Calculated properties

surface reaction HCHO_ads → HCO_ads + H_ads on Mo(110) with 1.8 × 10¹⁴ cm⁻² of preadsorbed CH2CHCHCH2, 1.12 nm² cell
functional: RPBE//rev-vdW-DF2
remark: the layer has a lower arrangement that the search missed; any barrier to entering the layer is left out
energy of the transition state relative to the gas-phase reactant: -1.15 eV